Simulation summary

Q: What does HSE06 give for Pd₂S₃ (space group Pmmn)?
A: The calculated bandgap energy is 0.76 eV.